Simulation summary

- V6CoAs (vanadium cobalt arsenide) [Pm-3]: r2SCAN real part of the dielectric function at 633 nm -6.8, imaginary dielectric function ε2(633 nm) 32
- Li3Tb2DyS6 [C2/m]: r2SCAN conduction-band density-of-states effective mass 1.2 m_0, conduction band effective density of states Nc at 300 K 3.2e+19 cm^-3, energy of the next conduction band above the lowest one 0.63 eV, mh 0.96 m_0, hole DOS mass mdh 2.7 m_0, effective density of states in the valence band at 300 K 1.1e+20 cm^-3
- intermetallic PuAu2Zn3 [P6/mmm]: r2SCAN Pu magnetic moment 5.16 μB
- intermetallic La2Ni2Al [C2/c]: r2SCAN Ni quadrupolar coupling magnitude 27.2 MHz, highest NQR transition frequency for Ni 13.6 MHz, principal component of the electric field gradient at the aluminum site -0.77 ×10²¹ V/m², ηQ(Al) 0.32, Al quadrupolar coupling magnitude 2.71 MHz, highest NQR transition frequency for Al 0.798 MHz
- GeLa4NSb [Cmcm]: r2SCAN+rVV10 nitrogen 2p occupation number per atom 3.8, occupied N 2p band center relative to the Fermi level -3.25 eV
- Cs2Li2HfSe4 [C222]: r2SCAN+rVV10 shifted to the HSE06 gap long-wavelength limit of the optical refractive index n∞ 2.06, high-frequency dielectric constant ε∞ 4.24, 589 nm refractive index 2.15, birefringence in the long-wavelength limit 0.011, birefringence at 589 nm 0.010, Abbe number (νd) 16
- Ag3Ca3P2Si [P-62m]: r2SCAN average Ca Bader charge 1.40 e, average Ag Bader charge -0.24 e, average Si Bader charge -0.58 e, average P Bader charge -1.46 e
- MgO8Si2Sr3 [P-3m1]: r2SCAN elastic shear modulus 69.9 GPa, elastic modulus (E) 173 GPa, Poisson ratio 0.24, crystallographic density Dx 4.40 g/cm^3, bulk modulus B 110 GPa, universal elastic anisotropy index 0.35
- Mg2SeTe [R3m]: r2SCAN+rVV10 energy offset between the first and second valence bands 0.00 eV
- BaCr2S3 (barium chromium sulfide) [Cmcm]: r2SCAN principal component of the electric field gradient at the barium site 4.15 ×10²¹ V/m², ηQ(Ba) 0.57, Ba quadrupolar coupling magnitude 23.7 MHz, highest NQR transition frequency for Ba 12.5 MHz, principal component of the electric field gradient at the chromium site 2.47 ×10²¹ V/m², ηQ(Cr) 0.47
- La2Ni3Si5 (lanthanum nickel silicide) [Ibam]: r2SCAN 450 nm reflectance 47 %, 550 nm reflectance 48 %, 633 nm reflectance 50 %, 650 nm reflectance 49 %
- BiSbTe3 [P21/m]: r2SCAN+rVV10 energy offset between the first and second valence bands 0.10 eV
- CsCuAm2S4 (cesium copper americium sulfide) [Cmcm]: r2SCAN+rVV10 Cu quadrupolar coupling magnitude 11.8 MHz, highest NQR transition frequency for Cu 6.23 MHz
- Y3Mg3IrCuAu [P-6]: r2SCAN unscreened Drude plasma energy 3.45 eV, lowest principal unscreened plasma frequency 2.73 eV, energy of the lowest-lying plasmon 13.03 eV, −Re(ε)/Im(ε) at a wavelength of 633 nm 0.38, absorptance averaged over the solar spectrum in the opaque limit 36 %, luminous transmittance T_lum for a 10 nm thin film 28 %
- WMo2Cl12 (tungsten molybdenum chloride) [P-31m]: r2SCAN+U+rVV10 atomic volume 24.9 A^3/atom
- TaNb12Sn3 [Pmmm]: r2SCAN width of the photon-energy range with hyperbolic dispersion 0.00 eV, mean interband ε″ (800–2500 nm) 61
- BiCTi2 [R-3m]: r2SCAN density of states at the Fermi energy including spin-orbit interaction 0.69 per eV per atom
- CsK2CuF6 (cesium potassium copper fluoride) [P2_1/c]: r2SCAN average Cs Bader charge 0.93 e, average K Bader charge 0.90 e, average Cu Bader charge 1.75 e, average F Bader charge -0.74 e
- intermetallic CaY3Ir [P2_1/m]: r2SCAN principal component of the electric field gradient at the calcium site -1.14 ×10²¹ V/m², ηQ(Ca) 0.26, Ca quadrupolar coupling magnitude 1.12 MHz, highest NQR transition frequency for Ca 0.238 MHz
- Ag3Hg2In3Te8 (silver mercury indium telluride) [P-4]: r2SCAN+rVV10 indium 5p occupation number per atom 1.7, tellurium 5s occupation number per atom 1.8, band center ε_5s − E_VBM of occupied Te states -11.32 eV, tellurium 5p occupation number per atom 4.6, band center ε_5p − E_VBM of occupied Te states -2.62 eV
- TaNi2Te2Se [P21/m]: r2SCAN+rVV10 plasma frequency 1.76 eV, RMS Fermi velocity 2.31 ×10⁵ m/s, λ × ρ0 39.9 ×10⁻¹⁶ Ω m², minimum unscreened plasma frequency 1.07 eV, maximum plasma frequency 2.46 eV, product of resistivity and electron mean free path along the most favourable axis 21.9 ×10⁻¹⁶ Ω m²
- LaMg8Al4 [I4/mmm]: r2SCAN 450 nm reflectance 75 %, 550 nm reflectance 77 %, 633 nm reflectance 76 %, 650 nm reflectance 76 %
- Cs2KUCl6 [Fm-3m]: r2SCAN+U U magnetic moment 2.70 μB
- LiVO(CO3) [P21/c]: r2SCAN+U effective density of states in the valence band at 300 K 1.5e+21 cm^-3, E(VB) − E(VB−1) in the spin channel of the valence-band maximum 0.00 eV, energy separation between the spin-up and spin-down valence-band maxima 1.60 eV